DFT results

Within r²SCAN+rVV10, trigonal TaV2Se4S2 [P3m1] is found to have a resistivity times mean free path along worst axis of 866 ×10⁻¹⁶ Ω m² and a spin polarisation of current of 15 %.
orthorhombic intermetallic Ca3Pd3Cu2 [Cmcm] was studied in DFT (r2SCAN), where its resistivity times mean free path along worst axis equals 23.3 ×10⁻¹⁶ Ω m².
Within DFT (r2SCAN), orthorhombic intermetallic DyFe6Ga6 [Immm] is found to have a resistivity times mean free path along worst axis of 28.3 ×10⁻¹⁶ Ω m² and a spin polarisation of current of 66 %.
monoclinic lanthanum zinc nitride (La6Zn2N) [P2_1/c] was studied in DFT (r2SCAN), where its resistivity times mean free path along worst axis equals 58.4 ×10⁻¹⁶ Ω m² and its spin polarisation of current equals 49 %.
Within DFT (r2SCAN), orthorhombic lutetium nickel germanide (Lu3Ni2Ge3) [Cmcm] is found to have a resistivity times mean free path along worst axis of 44.3 ×10⁻¹⁶ Ω m².
Within DFT (r2SCAN), orthorhombic zirconium manganese germanide (Zr3Mn4Ge4) [Immm] is found to have a resistivity times mean free path along worst axis of 115 ×10⁻¹⁶ Ω m².
Within DFT (r2SCAN), rhombohedral intermetallic CaLa2Rh [R-3m] is found to have a resistivity times mean free path along worst axis of 24.8 ×10⁻¹⁶ Ω m² and a spin polarisation of current of -3 %.
Within DFT (r2SCAN), tetragonal calcium manganese nickel germanide (CaMnNiGe2) [I-4m2] is found to have a resistivity times mean free path along worst axis of 38.9 ×10⁻¹⁶ Ω m².
monoclinic yttrium copper silicide (YCuSi2) [P2_1/m] was studied in DFT (r2SCAN), where its resistivity times mean free path along worst axis equals 55.5 ×10⁻¹⁶ Ω m².
Within DFT (r2SCAN), hexagonal plutonium osmium boride (PuOs3B2) [P6/mmm] is found to have a resistivity times mean free path along worst axis of 15.9 ×10⁻¹⁶ Ω m².
monoclinic zirconium vanadium cobalt carbide (Zr2V4Co3C3) [C2/c] was studied in DFT (r2SCAN), where its resistivity times mean free path along worst axis equals 58.7 ×10⁻¹⁶ Ω m².
Within DFT (r2SCAN), PtAgAu2 [P4/mmm] is found to have a resistivity times mean free path along worst axis of 11.1 ×10⁻¹⁶ Ω m².